Calculated properties

tetragonal Mg-V-Rh-Ir compound MgVRhIr (space group P4mm) | r²SCAN | interband contribution to ε_2 at 0.5 eV: 37 | interband contribution to ε_2 at 0.75 eV: 40 | interband contribution to ε_2 at 1 eV: 28 | interband contribution to ε_2 at 1.25 eV: 27 | interband contribution to ε_2 at 1.5 eV: 29 | interband contribution to ε_2 at 2 eV: 25
cubic La-Y-Ag-In compound LaYAgIn (space group F-43m) | r²SCAN | interband contribution to ε_2 at 0.5 eV: 28 | interband contribution to ε_2 at 0.75 eV: 69 | interband contribution to ε_2 at 1 eV: 29 | interband contribution to ε_2 at 1.25 eV: 26 | interband contribution to ε_2 at 1.5 eV: 23 | interband contribution to ε_2 at 2 eV: 16
hexagonal silver tantalum sulfide (AgTa3S6) (space group P6_3/mcm) | r²SCAN | interband contribution to ε_2 at 3 eV: 7.9 | interband contribution to ε_2 at 5 eV: 8.4
tetragonal Hf-Zr-Pt compound HfZrPt6 (space group P4/mmm) | r²SCAN | interband contribution to ε_2 at 0.5 eV: 1.5 | interband contribution to ε_2 at 0.75 eV: 2.5 | interband contribution to ε_2 at 1 eV: 6.8 | interband contribution to ε_2 at 1.25 eV: 16 | interband contribution to ε_2 at 1.5 eV: 27 | interband contribution to ε_2 at 2 eV: 36
tetragonal Sn4As2P (space group I-42m) | r²SCAN+rVV10 | interband contribution to ε_2 at 0.5 eV: 23 | interband contribution to ε_2 at 0.75 eV: 9.9 | interband contribution to ε_2 at 1 eV: 8.3 | interband contribution to ε_2 at 1.25 eV: 12 | interband contribution to ε_2 at 1.5 eV: 24 | interband contribution to ε_2 at 2 eV: 18
Pd5BiSb (space group P4/mmm) | r²SCAN | interband contribution to ε_2 at 0.5 eV: 45 | interband contribution to ε_2 at 0.75 eV: 32 | interband contribution to ε_2 at 1 eV: 26 | interband contribution to ε_2 at 1.25 eV: 25 | interband contribution to ε_2 at 1.5 eV: 27 | interband contribution to ε_2 at 2 eV: 17
tetragonal Ni-Mn-Ga compound Ni2MnGa (space group I4/mmm) | r²SCAN | interband contribution to ε_2 at 0.5 eV: 8.9 | interband contribution to ε_2 at 0.75 eV: 7.6 | interband contribution to ε_2 at 1 eV: 9.0 | interband contribution to ε_2 at 1.25 eV: 9.2 | interband contribution to ε_2 at 1.5 eV: 11 | interband contribution to ε_2 at 2 eV: 13
rhombohedral Ca-Mg-Ag-Zn compound CaMgAg4Zn2 (space group R-3m) | r²SCAN | interband contribution to ε_2 at 3 eV: 8.0 | interband contribution to ε_2 at 5 eV: 3.6